HSE06 run on β-Ga2O3 (space group C2/m), N on O's site, threefold (two tetrahedral Ga neighbors) O site, charge -1 finished: on-site force constant of N along the softest direction = 4.7 eV/Å², on-site IFC of N (intermediate axis) = 33.9 eV/Å², largest eigenvalue of the on-site force-constant matrix of N = 35.5 eV/Å²
r2SCAN run on zinc-blende GeSi, interstitial N, ordered model, charge -1 finished: on-site force constant of N along the softest direction = 2.4 eV/Å², on-site IFC of N (intermediate axis) = 12.6 eV/Å², largest eigenvalue of the on-site force-constant matrix of N = 38.8 eV/Å²
PBEsol run on rhombohedral indium gallium zinc oxide (space group R3m, #160), N substitutional on O, ordered model, (3 Ga + 1 Zn)-coordinated O site, charge -1 (remark: its small supercell probably lowers the symmetry) finished: on-site force constant of N along the softest direction = 6.6 eV/Å², on-site IFC of N (intermediate axis) = 25.5 eV/Å², largest eigenvalue of the on-site force-constant matrix of N = 25.6 eV/Å²
HSE06 run on C (space group Fd-3m), N on C's site, neutral, 1 unpaired electron (remark: from a small supercell, whose images affect the defect strongly) finished: on-site force constant of N along the softest direction = 30.2 eV/Å², on-site IFC of N (intermediate axis) = 49.9 eV/Å², largest eigenvalue of the on-site force-constant matrix of N = 49.9 eV/Å²
r2SCAN run on B4 zinc oxide, N substitutional on O, charge -1 finished: on-site force constant of N along the softest direction = 18.2 eV/Å², on-site IFC of N (intermediate axis) = 19.2 eV/Å², largest eigenvalue of the on-site force-constant matrix of N = 19.2 eV/Å²
PBEsol run on zinc-blende boron arsenide, N substitutional on As, charge -1, 1 unpaired electron, N relaxed off the site (remark: from a small supercell, whose images affect the defect strongly) finished: on-site force constant of N along the softest direction = 8.3 eV/Å², on-site IFC of N (intermediate axis) = 25.5 eV/Å², largest eigenvalue of the on-site force-constant matrix of N = 25.5 eV/Å²
PBEsol run on 3C-silicon carbide, interstitial N, neutral, 1 unpaired electron (remark: from a small supercell, whose images affect the defect strongly; rough, as its distortion may be an artifact of one k-point) finished: on-site force constant of N along the softest direction = 3.6 eV/Å², on-site IFC of N (intermediate axis) = 38.8 eV/Å², largest eigenvalue of the on-site force-constant matrix of N = 45.9 eV/Å²
PBEsol run on sapphire (alumina), N substitutional on O, charge +5, N relaxed off the site, like an interstitial beside a vacancy finished: on-site force constant of N along the softest direction = 7.0 eV/Å², on-site IFC of N (intermediate axis) = 48.4 eV/Å², largest eigenvalue of the on-site force-constant matrix of N = 51.4 eV/Å²